Simulation summary

## LaZn2B (space group P6222)
SevenNet-l3i5 (machine-learned potential) results
lowest optical phonon at the zone centre (negative if imaginary): -30.34 cm⁻¹

## NbTaSb₂ (space group Imm2)
MACE-MPA-0 (machine-learned potential) results
lowest optical phonon at the zone centre (negative if imaginary): 99.67 cm⁻¹

## PdTe₂ (space group P3̄m1), under 8 GPa pressure
TPSS results
lowest optical phonon at the zone centre (negative if imaginary): 93.75 cm⁻¹

## SiGe (space group Pm), -2% uniaxial strain along [001]
DFT (PBEsol) results
lowest optical phonon at the zone centre (negative if imaginary): 60.35 cm⁻¹

## Sr2PbZrO6 (space group P4/mmm)
SevenNet-0 (machine-learned potential) results
lowest optical phonon at the zone centre (negative if imaginary): -92.07 cm⁻¹

## Au₃KS₂ (space group C2/m)
PET-MAD-S 1.6+D3(BJ) (machine-learned potential) results
remark: doubtful: it relaxed to a cell whose proportions differ from the given one's by over 8%
lowest optical phonon at the zone centre (negative if imaginary): 24.23 cm⁻¹

## BiTeCl, ultrathin sheet, uniaxially strained by +0.8% along a shortest lattice vector
DFT (PBEsol) results
lowest optical phonon at the zone centre (negative if imaginary): 95.58 cm⁻¹

## Al₂PAs (space group R3m)
PET-OMat-S (machine-learned potential) results
lowest optical phonon at the zone centre (negative if imaginary): 61.15 cm⁻¹

## double perovskite NbScBa₂O₆
DFT (PBEsol) results
lowest optical phonon at the zone centre (negative if imaginary): 85.44 cm⁻¹
mean electronic relative permittivity: 5.252
long-wavelength refractive index (mean over directions): 2.292
birefringence (extraordinary less ordinary index): 0.000

## Li₂NaH₃ (space group P3̄m1), +2% axial strain in the [112̄0] direction
DFT (PBEsol) results
lowest optical phonon at the zone centre (negative if imaginary): 154.6 cm⁻¹
mean electronic relative permittivity: 3.907

## cubic ZrSrO₃ (space group Pm3̄m)
DFT (PBE) results
lowest optical phonon at the zone centre (negative if imaginary): -74.50 cm⁻¹
mean electronic relative permittivity: 4.587
long-wavelength refractive index (mean over directions): 2.142
birefringence (extraordinary less ordinary index): 0.000

## Pb₄SSe₃ (space group P4/mmm)
GFN1-xTB (tight binding) results
lowest optical phonon at the zone centre (negative if imaginary): -92.74 cm⁻¹

## 2H-InCuO₂
PET-MAD-S 1.6 (machine-learned potential) results
lowest optical phonon at the zone centre (negative if imaginary): 35.72 cm⁻¹

## Hg₃CdSeTe₃ (space group Pmm2)
DFT (PBEsol) results
lowest optical phonon at the zone centre (negative if imaginary): 19.83 cm⁻¹

## Al₃Ta₃C₅ (space group P6₃/mmc)
SevenNet-0 (machine-learned potential) results
lowest optical phonon at the zone centre (negative if imaginary): 29.93 cm⁻¹

## GaAl₅P₆ (space group P31m), +1.6% biaxial strain parallel to (0001)
PET-MAD-S 1.6 (machine-learned potential) results
lowest optical phonon at the zone centre (negative if imaginary): 105.4 cm⁻¹